Compound & Space group & Case & lab value & Theory & Remark & Calculated bandgap [eV] \\
\hline
Nb5Si4Ta & P4/m, no. 83 & - & - & r2SCAN meta-GGA & - & 0.0 \\
Cl3H2 & Fdd2, no. 43 & - & - & HSE06+D3(BJ) & doubtful: it relaxed to a cell whose proportions differ from the given one's by over 8% & 0.0 \\
AlLa5 & Cmmm, no. 65 & - & - & TM & - & 0.0 \\
3R-tungsten disulfide & - & +1.2% [11-20] uniaxial strain & unstrained WS2 (3R, R3m): optical gap 2.07 eV & HSE06+D3(BJ) & - & 1.6 \\